First-principles data

Crystal  Case  Theory  Remark  Result
one Cs adatom on free-standing 1L 1H-MoS2 with one substitutional Nb (Nb_Mo)  at its adsorption site  r2SCAN+rVV10  this method missed its lab check  absolute out-of-plane displacement from the sheet mid-plane 4.38 angstrom
h-BN monolayer (free-standing) with a four-atom hole from one N and its three neighbours, 6 rim atoms each holding one H, plus one F atom  at its landing site  r2SCAN+rVV10  -  distance from the centre plane of the sheet 1.75 angstrom; net Bader charge of fluorine -0.85 e; μ_F (PAW sphere) 0.03 μ_B; minimum interatomic distance d_min between guest fluorine and the sheet's boron 1.44 angstrom; largest sheet-atom displacement 0.62 angstrom
single Sc atom on freestanding pristine monolayer HfSe2 in the 1T phase  at its adsorption site  r2SCAN+rVV10  this method missed its lab check  absolute out-of-plane displacement from the sheet mid-plane 2.61 angstrom
isolated Sr atom on substrate-free 1T-ZrS2 single layer with a cross-layer S vacancy pair on nearest-neighbour top and bottom sites  at the saddle point for penetration through the sheet  r2SCAN+rVV10  -  absolute out-of-plane displacement from the sheet mid-plane 0.37 angstrom; net Bader charge of Sr 1.53 e; local magnetic moment on the Sr atom from Hirshfeld partitioning 0.03 μ_B; N↑ − N↓ 2 μ_B; shortest Sr–S interatomic distance 2.78 angstrom; shortest Sr–Zr interatomic distance 3.55 angstrom